CuAc2CsSeS3 (space group R3m, no. 160) / HSE06 / calculated band gap: 2.54 eV
CdGeSiO5 (space group C2/c) / HSE06 / magnetic moment: 0.00 μB per atom
ordered Ba0.5Sr0.25Ca0.25 (space group Fm-3m, no. 225) / r2SCAN / volume: 57.5 Å³ per atom
MgPd (space group P4/mmm) / r2SCAN / magnetic moment: 0.00 μB per atom
S3O8 (space group P1, no. 1) / r2SCAN+rVV10 / density: 2.37 g/cm³ / cohesive energy: 4.01 eV/atom
In2TeSeCl2 (space group Cm, no. 8) / optB86b-vdW / magnetic moment: 0.00 μB per atom
lutetium disilicate (space group C2/m, no. 12) / HSE06 / magnetic moment: 0.00 μB per atom
(NO2)NO2Cl2F4 (space group P1) / r2SCAN+D4 / magnetic moment: 0.00 μB per atom